DFT results

r2SCAN+rVV10 gives IrF3 (01-12) (R-3c) covered by Mo2C (010) (Pbcn) a shortest interatomic distance across the interface of 2.13 Å and an interface dipole potential of -3.21 eV.

r2SCAN+rVV10 gives Ba3P2O8 (0001) (R-3m) covered by TaB2 (0001) (P6/mmm) a shortest interatomic distance across the interface of 3.44 Å and an interface dipole potential of 1.81 eV.

r2SCAN+rVV10 gives Fd-3m C(110) on F-43m ScNiSb(110) a shortest interatomic distance across the interface of 2.07 Å.

r2SCAN+rVV10 gives GaAs (111)A (F-43m) covered by Sb2TeSe2 (0001) (R3m), lattice match 2 a work per unit area to separate the interface into two free surfaces of 0.428 J/m^2 and a shortest interatomic distance across the interface of 3.08 Å.

r2SCAN+rVV10 predicts that R3m InSe(0001) on Imma MgB7(011), fit 2 has a work per unit area to separate the interface into two free surfaces of 0.755 J/m^2, a shortest interatomic distance across the interface of 2.12 Å and an interface dipole potential of -0.0926 eV.

r2SCAN+rVV10 predicts that Si3N4 (0001) (P6_3/m) covered by Co2AlSi2 (0001) (P-3m1) has a shortest interatomic distance across the interface of 1.78 Å and an interface dipole potential of 0.0664 eV.

r2SCAN+rVV10 with HSE06 band edges gives CaF2 (111) (Fm-3m) on top of Li3P (0001) (P6_3/mmc) a band offset VBM(film) − VBM(substrate) of -6.86 eV and a band offset CBM(film) − CBM(substrate) of 1.35 eV.

r2SCAN+rVV10 gives Xe (111) (Fm-3m) covered by Cu (111) (Fm-3m) (remark: this method failed a lab check: work of separation) a work per unit area to separate the interface into two free surfaces of 0.243 J/m^2.

PBEsol predicts that HfSn in P2_13, no. 198 has a formation energy per atom of -0.34 eV atom⁻¹.

r2SCAN+rVV10 with HSE06 band edges gives Pr2O2S (0001) (P-3m1) on top of SrGa2Te4 (010) (Cccm) (remark: 4f levels left out) a band offset VBM(film) − VBM(substrate) of -1.63 eV and a band offset CBM(film) − CBM(substrate) of 1.40 eV.

r2SCAN+rVV10 with HSE06 band edges predicts that Fm-3m Ni(111) on R-3m B(10-11) (remark: this method failed a lab check: a barrier's change between two metals on one substrate) has an electron injection barrier of 1.69 eV and a hole injection barrier of 0.361 eV.

r2SCAN+rVV10 predicts that F-43m HoNiSb(110) on I-42d CuGaSe2(110) has a work per unit area to separate the interface into two free surfaces of 1.35 J/m^2, a shortest interatomic distance across the interface of 2.27 Å and an interface dipole potential of -1.12 eV.

r2SCAN+rVV10 predicts that ScCl3 (0001) (R-3) covered by La (0001) (P6_3/mmc) has a shortest interatomic distance across the interface of 3.11 Å and an interface dipole potential of -0.946 eV.

r2SCAN gives Be2CdTe3 in Cmc2_1, no. 36 a V/N of 26.2 Å³ per atom.

r2SCAN+rVV10 with HSE06 band edges gives SrGa4 (103) (I4/mmm) on AlInN2 (110) (Pmc2_1) [wurtzite (10-10)] (remark: this method failed a lab check: a barrier's change between two metals on one substrate) an electron injection barrier of 0.273 eV and a hole injection barrier of 2.24 eV.

r2SCAN+rVV10 with HSE06 band edges predicts that Mg2Ge (111) (Fm-3m) on top of YOF (0001) (R-3m) has a band offset VBM(film) − VBM(substrate) of 5.63 eV and a band offset CBM(film) − CBM(substrate) of -0.604 eV.

r2SCAN+rVV10 gives 1L-BN/1L-BiOI a binding energy E_b of 13.3 meV/Å^2, a van der Waals gap of 3.61 Å and an interface dipole energy of -0.0996 eV.

r2SCAN gives the Al3Sr/a-ZrO2 interface (remark: a learned potential made the glass; this method failed a lab check: effective work function on HfO₂) an effective work function (EWF) of 3.59 eV.

r2SCAN+rVV10 with HSE06 band edges predicts that HfO2 (100) (P4_2/nmc) on top of CdS (110) (F-43m) has a band offset VBM(film) − VBM(substrate) of -1.42 eV and a band offset CBM(film) − CBM(substrate) of 2.77 eV.

r2SCAN+rVV10 with HSE06 band edges gives ZrW2 (111) (Fd-3m) on MgB9N (0001) (R-3m) (remark: this method failed a lab check: a barrier's change between two metals on one substrate) an electron injection barrier of 0.737 eV and a hole injection barrier of 1.62 eV.

a dielectric-dependent hybrid + SOC gives SrSnO3/SrHf0.25Sn0.75O3 on Sr0.5Pb0.5HfO3(001) (remark: this method failed a lab check: barrier for electrons) a band offset CBM(second layer) − CBM(first layer) of 1.06 eV.

r2SCAN+rVV10 gives Sr2Sn (001) (Pnma) covered by PdSe2 (001) (Pbca) a work per unit area to separate the interface into two free surfaces of 1.22 J/m^2, a shortest interatomic distance across the interface of 2.63 Å and an interface dipole potential of 2.20 eV.

r2SCAN+rVV10 gives Sr3SiO (010) (Pnma) covered by TiC (100) (Fm-3m) (remark: this method failed a lab check: work of separation) a work per unit area to separate the interface into two free surfaces of 1.22 J/m^2.

r2SCAN+rVV10 with HSE06 band edges gives HfNBr on PtSe2 a band offset CBM(top layer) − CBM(bottom layer) of 0.0681 eV.

r2SCAN+rVV10 with HSE06 band edges gives Ti3O (10-10) (P-31c) on ZnSiN2 (100) (Pna2_1) (remark: this method failed a lab check: a barrier's change between two metals on one substrate) an electron injection barrier of 1.53 eV and a hole injection barrier of 3.35 eV.

r2SCAN+rVV10 with HSE06 band edges predicts that CsO (011) (Immm) on top of MoTe2 (0001) (P6_3/mmc) has a band offset VBM(film) − VBM(substrate) of 0.206 eV and a band offset CBM(film) − CBM(substrate) of 2.22 eV.

r2SCAN+rVV10 gives Cd(0001) on NaCl(001) (rock salt structure) an interlayer distance at the interface of 3.57 Å.

r2SCAN+rVV10 with HSE06 band edges predicts that NbN (100) (Fm-3m) on KMgF3 (100) (Pm-3m) (remark: this method failed a lab check: a barrier's change between two metals on one substrate) has an electron injection barrier of 2.88 eV and a hole injection barrier of 6.92 eV.

r2SCAN gives ordered Mg0.5Hg0.5SnP2 in I-4, no. 82 a hole effective mass in the heaviest direction of 0.54 m₀, an energy separation to the next band at the valence band maximum of 0.03 eV, a minimum splitting between the top two valence bands near the VBM of 0.00 eV and a magnitude of the exchange splitting of the valence band edge of 0.00 eV.

r2SCAN+rVV10 gives GaP (110) (F-43m) covered by LaNbO4 (010) (C2/c) a work per unit area to separate the interface into two free surfaces of 0.560 J/m^2, a shortest interatomic distance across the interface of 2.04 Å and an interface dipole potential of -1.21 eV.

r2SCAN+rVV10 with HSE06 band edges predicts that Ti4O5 (001) (I4/m) on Sr4P2O (001) (I4/mmm) (remark: this method failed a lab check: a barrier's change between two metals on one substrate) has an electron injection barrier of 0.423 eV and a hole injection barrier of 1.48 eV.

r2SCAN+rVV10 with HSE06 band edges gives SnO2 (110) (P4_2/mnm) on top of TiO2 (100) (P4_2/mnm), lattice match 2 a band offset VBM(film) − VBM(substrate) of -0.644 eV and a band offset CBM(film) − CBM(substrate) of -1.17 eV.